Calculated properties

crystal, case, method, remark, result
Pca2₁ Hf0.5Zr0.5O2 with 3.12% Al on cation sites and 1.56% H on anion sites, "stress-free, one quasi-random Zr16Hf15AlO63H cell, single domain, axis 1 the long one and 3 along the polarization as counted from fluorite", HSE06, not checked against measurements, "piezoelectric strain constant d33 -2.1 pm/V; piezoelectric strain constant d31 -4.3 pm/V; piezoelectric strain constant d32 -1.9 pm/V; piezoelectric strain constant d15 -4.3 pm/V; piezoelectric strain constant d24 6.4 pm/V; d33,f piezo coefficient of a clamped thin film (c-axis direction) -3.79 pm/V"
Pca2₁ HfO2 with 12.5% Gd on cation sites and 6.25% F on anion sites, "stress-free, one quasi-random Hf28Gd4O60F4 cell, single domain, axis 1 the long one and 3 along the polarization as counted from fluorite", HSE06, not checked against measurements, "piezoelectric strain constant d33 -1.5 pm/V; piezoelectric strain constant d31 -2.8 pm/V; piezoelectric strain constant d32 -1.3 pm/V; piezoelectric strain constant d15 -2.7 pm/V; piezoelectric strain constant d24 6.3 pm/V; d33,f piezo coefficient of a clamped thin film (c-axis direction) -2.79 pm/V"
"Sr- and Nb-codoped o-Hf0.5Zr0.5O2 (Pca2₁), Sr at 6.25% and Nb at 12.5% of the cation sublattice", "stress-free, one quasi-random Hf13Zr13Nb4Sr2O64 cell, single domain, axis 1 the long one and 3 along the polarization as counted from fluorite", LDA, not checked against measurements, "piezoelectric strain constant d33 -1.5 pm/V; piezoelectric strain constant d31 -1.6 pm/V; piezoelectric strain constant d32 -4.0 pm/V; piezoelectric strain constant d15 -0.5 pm/V; piezoelectric strain constant d24 13.6 pm/V; d33,f piezo coefficient of a clamped thin film (c-axis direction) -3.30 pm/V"
"HfO2:Na (Pca2₁, 6.25% cation-site substitution, 4.69% of O sites vacant for charge balance)", "stress-free, one quasi-random Hf30Na2O61 cell, single domain, axis 1 the long one and 3 along the polarization as counted from fluorite", LDA, not checked against measurements; the polar phase is strongly distorted; functionals disagree widely, "piezoelectric strain constant d33 1.2 pm/V; d33,f piezo coefficient of a clamped thin film (c-axis direction) 2.09 pm/V"
Mg-substituted wurtzite ZnS (4.17% cation-site substitution), "stress-free, one quasi-random Zn46Mg2S48 cell, single domain", r²SCAN+rVV10, not checked against measurements, "piezoelectric strain constant d33 2.5 pm/V; piezoelectric strain constant d31 -1.6 pm/V; piezoelectric strain constant d15 -4.8 pm/V; d33,f piezo coefficient of a clamped thin film (c-axis direction) 1.52 pm/V"
Pca2₁ HfO2 with 6.25% La on cation sites and 3.12% H on anion sites, "stress-free, one quasi-random Hf30La2O62H2 cell, single domain, axis 1 the long one and 3 along the polarization as counted from fluorite", r2SCAN, not checked against measurements, "piezoelectric strain constant d33 -1.9 pm/V; piezoelectric strain constant d31 -4.2 pm/V; piezoelectric strain constant d32 -1.6 pm/V; piezoelectric strain constant d15 -4.0 pm/V; piezoelectric strain constant d24 5.7 pm/V; d33,f piezo coefficient of a clamped thin film (c-axis direction) -3.58 pm/V"
"Ge- and Sn-codoped o-ZrO2 (Pca2₁), Ge at 3.12% and Sn at 3.12% of the cation sublattice", "stress-free, one quasi-random Zr30GeSnO64 cell, single domain, axis 1 the long one and 3 along the polarization as counted from fluorite", HSE06, not checked against measurements, "piezoelectric strain constant d33 -2.2 pm/V; piezoelectric strain constant d31 -8.5 pm/V; piezoelectric strain constant d32 -2.3 pm/V; piezoelectric strain constant d15 -7.7 pm/V; piezoelectric strain constant d24 9.4 pm/V; d33,f piezo coefficient of a clamped thin film (c-axis direction) -4.53 pm/V"
"Ge- and Ti-codoped o-ZrO2 (Pca2₁), Ge at 6.25% and Ti at 6.25% of the cation sublattice", "stress-free, one quasi-random Zr28Ge2Ti2O64 cell, single domain, axis 1 the long one and 3 along the polarization as counted from fluorite", LDA, "not checked against measurements; uncertain, as one strain is very soft", piezoelectric strain constant d33 -4.3 pm/V; piezoelectric strain constant d31 -5.5 pm/V; piezoelectric strain constant d32 -4.2 pm/V; piezoelectric strain constant d15 -5.3 pm/V; piezoelectric strain constant d24 14.7 pm/V
Pca2_1 HfO2:Sr with 3.12% Sr on the cation sublattice and 1.56% compensating plus 3.12% uncompensated V_O on the O sublattice, "stress-free, one quasi-random Hf31SrO61 cell, single domain, axis 1 the long one and 3 along the polarization as counted from fluorite", r2SCAN, not checked against measurements, "piezoelectric strain constant d33 -2.2 pm/V; piezoelectric strain constant d31 -3.0 pm/V; piezoelectric strain constant d32 -1.9 pm/V; piezoelectric strain constant d15 -3.4 pm/V; piezoelectric strain constant d24 5.8 pm/V; d33,f piezo coefficient of a clamped thin film (c-axis direction) -3.71 pm/V"
"lithium- and titanium-codoped wurtzite GaN, with 8.33% and 16.7% of cation sites occupied, respectively", "stress-free, one quasi-random Ga36Ti8Li4N48 cell, single domain", r²SCAN+rVV10, this method missed its lab check, "piezoelectric strain constant d33 4.9 pm/V; piezoelectric strain constant d31 -2.0 pm/V; piezoelectric strain constant d15 -2.6 pm/V; d33,f piezo coefficient of a clamped thin film (c-axis direction) 3.55 pm/V"
"HfO2:Ag (Pca2₁, 6.25% cation-site substitution, 4.69% of O sites vacant for charge balance)", "stress-free, one quasi-random Hf30Ag2O61 cell, single domain, axis 1 the long one and 3 along the polarization as counted from fluorite", HSE06, "not checked against measurements; uncertain, as one strain is very soft", piezoelectric strain constant d33 -1.0 pm/V; piezoelectric strain constant d31 4.5 pm/V; piezoelectric strain constant d32 -5.0 pm/V; piezoelectric strain constant d15 8.1 pm/V; piezoelectric strain constant d24 12.3 pm/V
"ZrO2 in the polar orthorhombic Pca2_1 structure with Y replacing 12.5% and Si replacing 6.25% of the cations, charge-balanced by vacancies on 3.12% of the O sites", "stress-free, one quasi-random Zr26Y4Si2O62 cell, single domain, axis 1 the long one and 3 along the polarization as counted from fluorite", r2SCAN, not checked against measurements, "piezoelectric strain constant d33 -1.7 pm/V; piezoelectric strain constant d31 0.0 pm/V; piezoelectric strain constant d32 -2.2 pm/V; piezoelectric strain constant d15 1.8 pm/V; piezoelectric strain constant d24 15.0 pm/V; d33,f piezo coefficient of a clamped thin film (c-axis direction) -2.41 pm/V"
polar orthorhombic (Pca21) Hf0.5Zr0.5O2 with Ga on 6.25% of the cation sites and P on 6.25% of the cation sites, "stress-free, one quasi-random Hf14Zr14Ga2P2O64 cell, single domain, axis 1 the long one and 3 along the polarization as counted from fluorite", HSE06, not checked against measurements; functionals disagree widely, "piezoelectric strain constant d33 0.7 pm/V; d33,f piezo coefficient of a clamped thin film (c-axis direction) -2.43 pm/V"
"Ca- and Nb-codoped o-HfO2 (Pca2₁), Ca at 6.25% and Nb at 12.5% of the cation sublattice", "stress-free, one quasi-random Hf26Nb4Ca2O64 cell, single domain, axis 1 the long one and 3 along the polarization as counted from fluorite", HSE06, not checked against measurements; linear only in small strains, "piezoelectric strain constant d33 -1.0 pm/V; piezoelectric strain constant d31 -6.9 pm/V; piezoelectric strain constant d32 -1.7 pm/V; piezoelectric strain constant d15 -4.0 pm/V; piezoelectric strain constant d24 9.4 pm/V; d33,f piezo coefficient of a clamped thin film (c-axis direction) -3.14 pm/V"
cation-deficient wurtzite Zn0.67Mg0.33O with 2.08% of cation sites vacant to compensate La on 4.17% of cation sites, "stress-free, one quasi-random Zn29Mg16La2O48 cell, single domain", r2SCAN, the same calculation in r2SCAN+rVV10 missed its lab check, "piezoelectric strain constant d33 17.1 pm/V; piezoelectric strain constant d31 -7.2 pm/V; piezoelectric strain constant d15 -10.0 pm/V; d33,f piezo coefficient of a clamped thin film (c-axis direction) 9.27 pm/V"
polar orthorhombic (Pca21) Hf0.5Zr0.5O2 with Al on 6.25% of the cation sites and H on 3.12% of the anion sites, "stress-free, one quasi-random Hf15Zr15Al2O62H2 cell, single domain, axis 1 the long one and 3 along the polarization as counted from fluorite", r2SCAN, not checked against measurements, "piezoelectric strain constant d33 -1.9 pm/V; piezoelectric strain constant d31 -4.3 pm/V; piezoelectric strain constant d32 -1.8 pm/V; piezoelectric strain constant d15 -4.7 pm/V; piezoelectric strain constant d24 9.0 pm/V; d33,f piezo coefficient of a clamped thin film (c-axis direction) -3.64 pm/V"
polar orthorhombic (Pca21) ZrO2 with Sr on 6.25% of the cation sites and W on 6.25% of the cation sites, "stress-free, one quasi-random Zr28Sr2W2O64 cell, single domain, axis 1 the long one and 3 along the polarization as counted from fluorite", r2SCAN, "not checked against measurements; uncertain, as one strain is very soft", piezoelectric strain constant d33 -5.3 pm/V; piezoelectric strain constant d31 -23.3 pm/V; piezoelectric strain constant d32 -2.9 pm/V; piezoelectric strain constant d15 -11.4 pm/V; piezoelectric strain constant d24 6.9 pm/V
"Hf0.75Zr0.25O2:Gd (Pca2₁, 6.25% cation-site substitution, 1.56% of O sites vacant for charge balance)", "stress-free, one quasi-random Hf23Zr7Gd2O63 cell, single domain, axis 1 the long one and 3 along the polarization as counted from fluorite", r2SCAN, not checked against measurements, "piezoelectric strain constant d33 -1.8 pm/V; piezoelectric strain constant d31 -3.0 pm/V; piezoelectric strain constant d32 -2.2 pm/V; piezoelectric strain constant d15 -3.2 pm/V; piezoelectric strain constant d24 7.1 pm/V; d33,f piezo coefficient of a clamped thin film (c-axis direction) -3.42 pm/V"
polar orthorhombic (Pca21) ZrO2 with Si on 3.12% of the cation sites and Sn on 3.12% of the cation sites, "stress-free, one quasi-random Zr30SiSnO64 cell, single domain, axis 1 the long one and 3 along the polarization as counted from fluorite", HSE06, not checked against measurements, "piezoelectric strain constant d33 -2.7 pm/V; piezoelectric strain constant d31 -8.4 pm/V; piezoelectric strain constant d32 -2.1 pm/V; piezoelectric strain constant d15 -9.5 pm/V; piezoelectric strain constant d24 8.9 pm/V; d33,f piezo coefficient of a clamped thin film (c-axis direction) -4.96 pm/V"